A Ga atom (bonded to 3 C) of intact adsorbed GaMe3 on bare Ir(111) surface (adsorbed at a surface density of 0.98 × 10¹⁴ per cm²) was studied in r²SCAN on r²SCAN+rVV10 geometries (remark: at best metastable, as a reacted form is lower), where its Bader charge on Ga in the ground state equals 1.25 e.

Within r²SCAN on HSE06 geometries, Ru on In's site in bixbyite In2O3 in Ia-3 (charge +2, spin 3/2, on the In site with 6 O at a mean 2.18 Å, about S6 symmetry) is found to have an integrated spin density summed over all In sites of 0.07 electrons, an integrated spin density summed over all O sites of 0.86 electrons and an integrated spin density summed over all Ru sites of 2.07 electrons.

Within PBEsol + transition-state theory with r²SCAN vibrations, Ru (ruthenium metal) in P63/mmc (remark: the same calculation in r2SCAN missed its lab check on diffusion in compounds, but not in pure metals) is found to have an Ea(Ru, ∥ c, 300 °C) for net transport, non-tracer of 5.57 eV, a log10 D_Ru (cm²/s) at 100 °C, ∥ c, net transport, not tracer of -74.8, a log10 D_Ru (cm²/s) at 300 °C, ∥ c, net transport, not tracer of -48.5 and a log10 D_Ru (cm²/s) at 400 °C, ∥ c, net transport, not tracer of -41.2.

HiPr-amd adsorbed on Co/Si-terminated CoSi(100) (HiPr-amd: N,N'-diisopropylacetamidine) was studied in detailed balance with unit sticking on r²SCAN+rVV10//rev-vdW-DF2 (remark: the same calculation in rev-vdW-DF2 missed its lab check on binding energies; the slab's lower magnetic state isn't used), where its log10(k_des/s⁻¹) at 200 °C equals -3.3, its log10(k_des/s⁻¹) at 300 °C equals 0.9 and its log10(k_des/s⁻¹) at 400 °C equals 3.7.

a free-standing (110) film of 10 cation layers cut from polar orthorhombic (Pca21) Hf0.5Zr0.5O2 (polar axis c, Hf and Zr in alternate planes, bare) was studied in r²SCAN+rVV10 (remark: not checked against measurements), where its ⟨dM–O⟩ for surface μ_2-O equals 2.00 angstrom, its average q_Bader of surface O bound to 2 cations equals -1.26 e, its ⟨dM–O⟩ for surface μ_3-O equals 2.11 angstrom and its average q_Bader of surface O bound to 3 cations equals -1.31 e.

A F atom occupying a Ge lattice site (F_Ge) in zinc-blende Ge0.5Si0.5 (each chemical potential set to the energy per atom of the pure element) was studied in r²SCAN with HSE06 band edges (remark: not checked against measurements), where its formation energy (EF = Eg/2) equals -0.22 eV and its preferred defect charge q with the electron chemical potential at mid-gap equals 0.00 e.

the intrinsic stacking fault on (111) in a random fcc Ag0.25Au0.75 alloy (without segregation) was studied in r2SCAN (remark: this method missed its lab check), where its excess energy of the fault per unit area equals 29.7 mJ/m².

Within r²SCAN-D4/SMD//B3LYP-D4, the aqueous cleavage of the Si-O bond of Si(OH)3-OGe(OH)3 (a cluster model of SiGe's oxide) by water (helped by H3PO4) (3 additional explicit water molecules, 1 M etchant, associative mechanism) (remark: this method missed its lab check; in ωB97M-V/SMD it lies below a neighboring minimum, so is no barrier from that side) is found to have an activation free energy from the separated reactants to the first transition state (Si–O bond formation) at 25 °C of 53.6 kJ/mol.

Within LAK, intermetallic LaAuAl3 in I4mm (r²SCAN geometry) is found to have a ρλ along the a axis at constant λ of 22.2 ×10⁻¹⁶ Ω m², a ρλ along the c axis at constant λ of 23.7 ×10⁻¹⁶ Ω m² and a product of bulk resistivity and electron mean free path ρ0λ (constant λ, conductivity averaged over directions) of 22.7 ×10⁻¹⁶ Ω m².

Within HSE06, B on C's site next to O on C's site in 4H-SiC in P63mc (4H polytype, charge 0, spin 1/2, on the hexagonal site of C and the quasi-cubic site of C, about Cs symmetry, nucleus: Si with 4 C at 1.88 to 1.89 Å, 2.91 Å from the atom with the most spin) is found to have a spin-up minus spin-down electron count in the atom's Voronoi cell of 0.029 electrons, a site-projected net spin of s character (PAW sphere) of 0.002 electrons, a spin-up minus spin-down p occupation in the atom's PAW sphere of 0.004 electrons and a d contribution to the site's PAW-sphere spin magnetisation of 0.007 electrons.

Within r²SCAN ΔSCF, a Mo atom occupying an Al lattice site (Mo_Al) in w-aluminum nitride (charge +3, atom: Al with 4 N at 1.86 to 2.02 Å, 3.2 Å from the defect) (remark: such values missed their lab check, which had only other elements) is found to have an Al 2p BE shift vs. pristine crystal of 1.66 eV, an Al 2p BE shift due to initial-state effects, relative to the perfect lattice of 1.71 eV and a core-hole screening component of the aluminum 2p XPS chemical shift vs. the defect-free crystal of -0.05 eV.

Within DD-PBE0 on HSE06 geometries, a Hf-site vacancy (V_Hf) in HfSiO4 (hafnium orthosilicate) in I41/amd (charge -1, spin 1/2, about C1 symmetry, nucleus: Hf with 8 O at 1.97 to 2.36 Å, 2.36 Å from the atom with the most spin) (remark: this charge is never the stable one; the isotropic part lacks core polarization) is found to have a ¹⁷⁷Hf Fermi contact hyperfine interaction of -12.1 MHz and a ¹⁷⁷Hf anisotropic hyperfine parameter b (A∥ = a + 2b) of -0.48 MHz.